DFT results

Pt₂CuAl₆ intermetallic (Immm) was studied in DFT (r2SCAN), where its density of states N(E) averaged over approximately EF ± 0.4 eV equals 0.379 states/eV per atom. Within DFT (PBEsol), neutral antisite Hf on the Y sublattice (Hf(Y)) (site 2 of 2) in Y₂HfZrN₄ (yttrium hafnium zirconium nitride) (P2/m) (32-atom cell) is found to have a density of states N(E) averaged over approximately EF ± 0.4 eV of 0.246 states/eV per atom. Within HSE12s, VWIrRh₅ intermetallic (Amm2) is found to have a density of states N(E) averaged over approximately EF ± 0.4 eV of 0.488 states/eV per atom and an enthalpy of mixing ΔH_mix from the Amm2 end members W₂IrRh₅ and V₂IrRh₅ of -4.508 meV/atom. A neutral Y interstitial (Yᵢ) in YMn₂Ga₂C (yttrium manganese gallium carbide) (P4/mmm) (24-atom cell) was studied in DFT (r2SCAN), where its density of states N(E) averaged over approximately EF ± 0.4 eV equals 0.422 states/eV per atom, its spin polarization near the Fermi level equals 14.69 %, its total magnetic moment per cell equals 20.56 μB and its highest spin magnetic moment among all atomic sites equals 2.745 μB. A neutral Ru vacancy (V(Ru)) in Nb₃Ru intermetallic (Pm3̄n) (32-atom cell) was studied in DFT (PBEsol), where its density of states N(E) averaged over approximately EF ± 0.4 eV equals 0.878 states/eV per atom. Sr replacing Ca (Sr(Ca)) in CaMg₄Au₂ intermetallic (P4₂/mnm) (1 in 4) was studied in TM, where its density of states N(E) averaged over approximately EF ± 0.4 eV equals 0.405 states/eV per atom. Within hybrid DFT (HSE06), a neutral Si interstitial (Siᵢ) in BaPd₆Si₄ (barium palladium silicide) (P6̄m2) (33-atom cell) is found to have a density of states N(E) averaged over approximately EF ± 0.4 eV of 0.315 states/eV per atom. A neutral Pt vacancy (V(Pt)) (next to 2 Ge and 10 Pt) in Pt₅Ge (platinum germanide) (C2/m) (36-atom cell) was studied in MS-PBEl, where its density of states N(E) averaged over approximately EF ± 0.4 eV equals 0.783 states/eV per atom. Sr₂LaCu₉ intermetallic (C2/m) was studied in hybrid DFT (HSE06), where its density of states N(E) averaged over approximately EF ± 0.4 eV equals 0.416 states/eV per atom. Mg replacing Pd (Mg(Pd)) (site 2 of 2) in D022 NbPd₃ (1 in 27) was studied in DFT (r2SCAN), where its density of states N(E) averaged over approximately EF ± 0.4 eV equals 0.506 states/eV per atom. A neutral Ni vacancy (V(Ni)) in UNi₂P₂ (uranium nickel phosphide) (I4/mmm) (25-atom cell) was studied in optPBE-vdW, where its density of states N(E) averaged over approximately EF ± 0.4 eV equals 1.269 states/eV per atom, its spin polarization near the Fermi level equals 44.63 %, its total magnetic moment per cell equals 8.446 μB and its highest spin magnetic moment among all atomic sites equals 1.709 μB. Sc₈Ru₂ZnCu intermetallic (I4/mmm) was studied in r²SCAN-L, where its density of states N(E) averaged over approximately EF ± 0.4 eV equals 0.988 states/eV per atom. A neutral O interstitial in MgScNi (P4/mmm) (24-atom cell) was studied in hybrid DFT (HSE06), where its density of states N(E) averaged over approximately EF ± 0.4 eV equals 0.416 states/eV per atom. Within DFT (r2SCAN), Pd15PtGe8Si8 (I4mm) is found to have a density of states N(E) averaged over approximately EF ± 0.4 eV of 0.253 states/eV per atom. Within DFT (PBEsol), Cu substituting for Ni in Pd5Ni4 (Immm) (25% Cu) is found to have a density of states N(E) averaged over approximately EF ± 0.4 eV of 1.402 states/eV per atom, a spin polarization near the Fermi level of -48.77 %, a total magnetic moment per cell of 3.555 μB and a highest spin magnetic moment among all atomic sites of 0.830 μB. Within OFR2, Pb replacing Ir (Pb(Ir)) in A15 Mo₃Ir (25% Pb) is found to have a density of states N(E) averaged over approximately EF ± 0.4 eV of 0.911 states/eV per atom. Within vdW-DF-cx, Au substituting for Hf (4-fold site) in Hf3Si2 (P4/mbm) (1 in 24) is found to have a density of states N(E) averaged over approximately EF ± 0.4 eV of 0.616 states/eV per atom. Within DFT (r2SCAN), Zr4N (Pm-3m) is found to have a density of states N(E) averaged over approximately EF ± 0.4 eV of 0.807 states/eV per atom. Within LAK, Ir replacing Ti (Ir(Ti)) (12-fold site) in Ti₅Se₄ (titanium selenide) (I4/m) (1 in 15) is found to have a density of states N(E) averaged over approximately EF ± 0.4 eV of 0.721 states/eV per atom. ZrSiP₂ (P1) was studied in BEEF-vdW, where its density of states N(E) averaged over approximately EF ± 0.4 eV equals 0.097 states/eV per atom. Within DFT (PBEsol), the neutral N interstitial (Nᵢ) in Pd₃Ni₃Ge₂Si (P31m) (27-atom cell) is found to have a density of states N(E) averaged over approximately EF ± 0.4 eV of 0.329 states/eV per atom. Within hybrid DFT (HSE06), Hf7PdN8 (Cm) (close pair) is found to have a density of states N(E) averaged over approximately EF ± 0.4 eV of 0.179 states/eV per atom. Within DFT (PBEsol), Sb replacing Si (Sb(Si)) (8-fold site) in Sc₂Pt₄AlSi₃ (scandium platinum aluminum silicide) (P4̄m2) (1 in 12) is found to have a density of states N(E) averaged over approximately EF ± 0.4 eV of 0.505 states/eV per atom. YSc₂InN (yttrium scandium indium nitride) (P4/mmm) was studied in hybrid DFT (HSE06), where its density of states N(E) averaged over approximately EF ± 0.4 eV equals 0.402 states/eV per atom.